When the H-transfer step from adsorbed NH$_{2}$N to the Pt(111) surface, NH$_{2}$N* → NHN* + H* is calculated with rev-vdW-DF2 (remark: this method missed its lab check), the E$_{TS}$ − E$_{IS}$, with the adsorbed reactant as initial state is 0.89 eV.
When the gas-phase ligand exchange MoH3Cl + AlH3 → MoH4 + AlH2Cl is calculated with ωB97M-V//ωB97X-D3(BJ) (remark: not checked against measurements), the Δ$_{r}$H(298 K) is -6.1 kJ/mol, the molar Gibbs energy change on reaction at 100 °C and a pressure of 1 bar is -5.0 kJ/mol, the molar Gibbs energy change on reaction at 200 °C and a pressure of 1 bar is -4.7 kJ/mol, the molar Gibbs energy change on reaction at 300 °C and a pressure of 1 bar is -4.3 kJ/mol and the molar Gibbs energy change on reaction at 400 °C and a pressure of 1 bar is -3.9 kJ/mol.
When an In atom (with a share of the trapped electrons; neighbours O at 2.17, 2.18, 2.50 and 2.53 Å; nearest metal Zn at 2.66 Å; 1.79 Å from the defect) at an O vacancy holding one H (charge -1; as H on metal; the missing O was bonded to 1 In and 3 Zn; nearest metals Zn at 1.7 Å, In at 1.8 Å, Zn at 2.2 Å, Zn at 2.5 Å and Zn at 3.5 Å) in a-In–Ga–Zn–O with cation ratio In:Ga:Zn = 1:1:2 is calculated with r²SCAN (remark: a learned potential made the glass; it may ionize in a larger cell; metals trap two of the electrons, and in HSE06 such forms are almost never as stable as charge +1), the change in s-orbital occupation in the atomic sphere relative to the same atom in the defect-free structure is 0.27.
When the aqueous cleavage of the Zr-O bond of ZrF3-OSi(OH)3 (a cluster model of a silicate of Zr) by HF (3 further explicit waters, etchant at 1 mol/L, a path on which the metal first binds the new group) is calculated with LC-ωPBE-D3(BJ)/SMD//B3LYP-D4 (remark: this method missed its lab check; includes the metal's uptake of water; the metal may hold too few waters; forms with a further bridge, which can be much lower, were left out), the Gibbs free energy change from the separated reactants to the product complex at 25 °C is -83.9 kJ/mol.
We ran harmonic transition-state theory on RPBE//rev-vdW-DF2 on the reaction Al(C2H5)2(Cp)* → Al(C2H5)2* + (Cp)* on Al-terminated D023-ZrAl3(110) (remark: a reactant or product has no intact minimum; the reactant is unbound in this method, so this means little) and found that its log10 of the forward rate coefficient in s⁻¹ at 200 °C is 11.0, its log10 of the forward rate coefficient in s⁻¹ at 300 °C is 11.4 and its log10 of the forward rate coefficient in s⁻¹ at 400 °C is 11.7.
When a bilayer of boron phosphide on WSSe (Se-W-S from the bottom) with its upper layer shifted 1/6 of the cell's long diagonal from AbA Ab stacking (sites lettered from the bottom, anions in capitals, strained to a common lattice, AbA Bc is at 1/3) is calculated with r2SCAN+rVV10 (remark: not checked against measurements), the stacking energy relative to AbA Bc is 28.56 meV per unit cell, the vertical distance between the nearest atomic planes of adjacent layers is 3.575 Å and the Δφ (electrostatic potential in vacuum, above minus below) is -626.8 mV.
We ran r2SCAN on HSE06 geometries on a carbon–magnesium defect pair (C$_{B}$–Mg$_{B}$) in hexagonal boron nitride (at the measured lattice, charge +1, spin 1/2, about C1 symmetry, nucleus: C with 3 N at 1.31 to 1.40 Å, part of the defect, 4.02 Å from the atom with the most spin) (remark: in a test radical the isotropic part was over 25% off the all-electron value) and found that its A$_{iso}$(¹³C) is -0.25 MHz and its ¹³C anisotropic hyperfine parameter b (A∥ = a + 2b) is -0.51 MHz.
When substitutional selenium on the oxygen site (Se$_{O}$) in zircon (ZrSiO$_{4}$) is calculated with r²SCAN, the QTAIM charge of the Se atom with the defect in the +6 charge state is 2.06 e, the QTAIM charge of the Se atom with the defect in the +5 charge state is 1.46 e, the QTAIM charge of the Se atom with the defect in the +4 charge state is 0.93 e, the QTAIM charge of the Se atom with the defect in the +3 charge state is 0.46 e, the QTAIM charge of the Se atom with the defect in the +1 charge state is -0.67 e and the QTAIM charge of the Se atom with the defect in the 0 charge state is -1.16 e.
When the etch step (*GeH)(*Si)2SiH + HCl(g) → (*Si)2SiHCl + *GeH2 (HCl breaking the Si-Ge dimer bond) on Si0.5Ge0.5(100)-(2×1), with one H on each dimer atom (at the Si that starts bonded to H at 1.49, Si at 2.35, Si at 2.36 and Ge at 2.46 Å, whose 2.46 Å bond breaks, 1.22 nm² cell) is calculated with r2SCAN+rVV10 (remark: its k-points omit Γ, so the gap may be too wide; one random arrangement of the alloy), the slab valence band maximum (VBM) including surface states, relative to vacuum, before reaction is -5.06 eV, the vacuum-aligned LUMO level of the starting slab is -3.38 eV, the top of the slab's occupied states relative to vacuum at the end of the step, with any evolved gas removed is -5.23 eV and the E$_{LUMO}$ − E$_{vac}$ of the slab (after the step, any gaseous product desorbed) is -3.50 eV.
When an O vacancy in amorphous In-Zn oxide (In:Zn = 1:3) (153-atom sample no. 1) is calculated with r²SCAN (remark: a learned potential made the glass; not checked against measurements; corrected for the glass's own relaxation), the percolation threshold energy for long-range hopping above the most stable site, charge state +2 is 1.48 eV.
We ran HSE on the copper interstitial (Cu$_{i}$) in rhombohedral lanthanum aluminate (#167) (remark: a lower state may be missing; less sure for a partly filled d or f shell; r2SCAN misplaces the host's 4f levels; the host's gap may be too narrow; this method missed its lab check) and found that its (3+/2+) triple donor level above the valence band is 0.59 eV, its (3+/2+) triple donor level below the conduction band is 4.89 eV, its (2+/1+) double donor level above the valence band is 2.28 eV and its (2+/1+) double donor level below the conduction band is 3.20 eV.
We ran r²SCAN on an O atom (bonded to 1 Ga and 2 Zn; 3.84 Å from the defect) at interstitial H (charge -1; as H on metal; nearest metals Zn at 1.6 Å, Ga at 1.8 Å, Zn at 2.4 Å, Ga at 3.0 Å and Zn at 3.1 Å) in amorphous Ga-Zn-O with Ga:Zn = 1:1 (remark: not checked against measurements; a learned potential made the glass; usually not the lowest form at this charge; without the cell's charged background, about 0.2 eV higher per unit of positive charge; with the core hole its sign may differ) and found that its initial-state O 1s binding energy relative to the average for oxygen in the defect-free film is -0.71 eV and its ΔE$_{B}$(O 1s, initial state) with respect to the same site in the defect-free cell is -0.15 eV.